Within r²SCAN+rVV10, a surface Ge atom (bonded to 3 Ge, and to N of the adsorbate; 0.6 Å below the adsorbate-free surface's top heavy atom; one of 2 alike) beside intact adsorbed Zr(NMe2)4 on bare Ge(100) in the p(2×2) buckled-dimer reconstruction (coverage 0.78 per nm²) is found to have a minimum Ge–Ge bond length of 2.45 angstrom, a maximum bond distance r_max(Ge–Ge) of 2.54 angstrom and a Ge–N(ads) bond length of 2.01 angstrom.